Calculated properties

Q: What does HSE06, with the vacuum from r2SCAN give for the (100) surface of BaHfN2 [P4/nmm] (against: water)?
A: The ionization energy (HSE06) is 3.27 eV and the HSE06 electron affinity is 0.96 eV.

Task: estimate the HSE06, with the vacuum from r2SCAN result for a (101̄4) slab of CaHfN₂ [R3̄m] (against: water).
Answer: ionization energy (HSE06) 3.81 eV and HSE06 electron affinity 2.36 eV

Q: What does HSE06, with the vacuum from r2SCAN give for a (112̄0) slab of CuCoO₂ delafossite (against: water)?
A: The ionization energy (HSE06) is 5.67 eV and the HSE06 electron affinity is 3.23 eV.